Computed values

1. low-density non-crystalline InGaZnO4 (mass density 5.24 g/cm³), Zn atom (bonded to 4 O; 3.83 Å from the defect) at an O vacancy holding one H (charge -1; as H on metal; the missing O was bonded to 2 In and 2 Zn; nearest metals Zn at 2.1 Å, In at 2.2 Å, In at 2.3 Å, Zn at 2.3 Å and Ga at 3.4 Å): DFT-r2SCAN (remark: such values missed their lab check; a learned potential made the glass; it may ionize in a larger cell; metals trap two of the electrons, and in HSE06 such forms are almost never as stable as charge +1) ⁶⁷Zn quadrupole coupling constant (C_Q) -32.9 MHz, asymmetry parameter η of the electric field gradient tensor 0.65